Simulation summary

compound	space group	case	method	calculated band gap [eV]
PbClI	P3m1	2D sheet, 3L	DFT-LDA	2.27